DFT results

* a shorted capacitor of tetragonal (P4mm) PbTiO3 (001) between Cr(001) electrodes, 16 cation planes thick, ending in TiO2 below and PbO above, bcc Cr strained to fit the film, abrupt single-domain model, polarized away from the top interface: RPBE on r2SCAN+rVV10 geometries (remark: not checked against measurements; sensitive to the k-mesh; carriers spilled into the film in r2SCAN+rVV10, so barriers and fields reflect a pinned band edge, not the interface) electric field across the film thickness (negative when opposing the polarisation) -0.3 MV/cm
* a shorted capacitor of polar (Pca21) Hf0.5Zr0.5O2 (001) between Si-ended CoSi2(001) electrodes, 8 cation planes thick, ordered alloy, fluorite-type CoSi2 strained to fit the film, abrupt single-domain model, polarization counted from cubic fluorite, with 1 O added for each outermost cation at its top interface, polarized toward the top interface: LDA on r2SCAN+rVV10 geometries (remark: not checked against measurements; the electrode is strained by up to 5.1%; an electrode reconstructed) electric field across the film thickness (negative when opposing the polarisation) -1.5 MV/cm
* a shorted capacitor of polar (Pca21) Hf0.5Zr0.5O2 (001) between N-ended TiN(111) electrodes, 8 cation planes thick, ordered alloy, rock-salt TiN strained to fit the film, abrupt single-domain model, polarization counted from cubic fluorite, with 1/2 O added for each outermost cation at its top interface, polarized away from the top interface: r2SCAN+rVV10 (remark: not checked against measurements; an electrode reconstructed) electric field across the film thickness (negative when opposing the polarisation) 7.0 MV/cm
* TiN/Al0.67Sc0.33N/TiN stack in short circuit ((0001)-oriented wurtzite film, Ti-terminated (111) electrodes), 8 cation planes thick, ordered alloy with zigzag chains of the rarer cation, rock-salt TiN strained to fit the film, abrupt single-domain model, with Hf in place of all the outermost cations at its top interface, polarized toward the top interface: PBEsol on r2SCAN+rVV10 geometries (remark: not checked against measurements; the electrode is strained by up to 5.6%) electric field across the film thickness (negative when opposing the polarisation) 1.9 MV/cm